Q: What does r2SCAN give for NpPbLi$_2$Se$_4$ (P2/m, no. 10)?
A: The average electron effective mass is 10.00 m0.

Q: What does r2SCAN shifted to the HSE06 gap give for PdCs$_2$C$_2$ (P$\bar{3}$m1, no. 164)?
A: The computed onset–gap separation (E$_{onset}$ − E$_{gap}$) is 0.02 eV, the E$_{onset}$ (direct absorption, α = 10/μm) is 2.64 eV, the linear absorption coefficient (direct transitions, 589 nm) is 0.00 per μm and the ideal solar cell efficiency for a 0.5 μm thick absorber with direct absorption only is 10.5 %.

Task: estimate the r2SCAN result for AuIrLa$_2$ (P2$_1$/m, no. 11).
Answer: Au 5d orbital occupancy per atom 9.5 and centroid of the occupied Au 5d PDOS (E$_F$ = 0) -5.08 eV

Q: What does HSE06 give for WPrBa$_2$O$_6$ (C2/m, no. 12) (remark: 4f levels left out)?
A: The computed E$_g$^dir is 1.01 eV.